DFT results

According to r²SCAN+rVV10, scandium-doped wurtzite AlN (8.33% of cation sites) ((0001) film under -3% biaxial strain, one quasirandom Al44Sc4N48 supercell, lowest of the unconstrained polarization-reversal paths found, 48 f.u. reversed) has a volume per cation at the transition state of 20.98 Å3, a c/a at the transition state of 1.712 and a computed energy band gap (at the transition state) of 4.33 eV.

According to optB86b-vdW on r²SCAN geometries, Pt in solid solution in cubic CoSi2 [Fm-3m] (chemical potentials bounded by the elemental phases or spontaneous vacancy formation, competing compounds not considered) (remark: the same calculation in r2SCAN missed its lab check; this route is in doubt) has an activation energy for Si-vacancy-mediated diffusion at equilibrium under Co-rich conditions, referenced to the most stable site of 3.11 eV and an equilibrium activation energy for diffusion by the Si vacancy mechanism, relative to its most stable site (Si-rich limit) of 5.30 eV.